DFT results

- LiSbS (P21/m), Se substituting for S, 1 in 8: HSE06 energy of substitution 0.20 eV
- Mg-Ti-Cu-In compound MgTiCuIn (P4mm): BLYP (remark: doubtful: it includes the strain energy of another functional's geometry) ΔEf -0.07 eV/atom
- Sc4AsSbBi2 (P2/m), neutral Sc vacancy (next to 2 As, 3 Bi and 1 Sb), 32-atom cell, from the pure elements: SevenNet-l3i5 (machine-learned potential) defect formation energy 2.81 eV
- Y2Ni4ZnGe3 (C222), Cu substituting for Ni (site 2 of 3), 1 in 12: PBEsol energy of substitution 0.43 eV